orthorhombic MnAl$_6$ by GGA-PBEsol → density of electronic states g(E) within roughly 0.4 eV on either side of the Fermi level 0.336 states/eV per atom
La2BiO2 (I4/mmm), Nb substituting for Bi, 1 in 5 by GGA-PBEsol → density of electronic states g(E) within roughly 0.4 eV on either side of the Fermi level 0.386 states/eV per atom
La$_2$Ag$_3$Cu (Pmm2) by OFR2 → density of electronic states g(E) within roughly 0.4 eV on either side of the Fermi level 0.746 states/eV per atom
Ru$_5$Al$_6$ (C2/m), nickel substitutional on aluminum ($\mathrm{Ni_{Al}}$) (13-fold site), 1 out of 18 by GGA-PBEsol → density of electronic states g(E) within roughly 0.4 eV on either side of the Fermi level 0.782 states/eV per atom
CrFe$_2$Pt$_9$ (P4/mmm), neutral chromium-on-platinum antisite defect ($\mathrm{Cr_{Pt}}$) (site 2 of 4), 48-atom supercell by r²SCAN (remark: not the ground state) → density of electronic states g(E) within roughly 0.4 eV on either side of the Fermi level 0.841 states/eV per atom, electron spin polarization in an energy window around E$_F$ 11.19 %, net spin magnetic moment per cell 54.13 μB, maximum local spin moment 3.609 μB
La$_3$PtSi$_3$ (P$\bar{1}$), neutral interstitial krypton atom ($\mathrm{Kr_{i}}$), 28-atom supercell by SG4 → density of electronic states g(E) within roughly 0.4 eV on either side of the Fermi level 0.625 states/eV per atom
4H(a)-TaSe$_2$, lanthanum substitutional on tantalum ($\mathrm{La_{Ta}}$) (site 2 of 3), 1 out of 16 by r²SCAN+D3(BJ) (remark: doubtful: the cells may differ in a second way, such as a distortion that only some of them made, so their differences needn't come from the stated change) → density of electronic states g(E) within roughly 0.4 eV on either side of the Fermi level 0.528 states/eV per atom
Mn$_3$Fe$_6$Si$_2$Ge (Immm) by HSEsol (remark: doubtful: the cell isn't fully relaxed) → density of electronic states g(E) within roughly 0.4 eV on either side of the Fermi level 0.346 states/eV per atom, electron spin polarization in an energy window around E$_F$ -30.53 %, maximum local spin moment 3.794 μB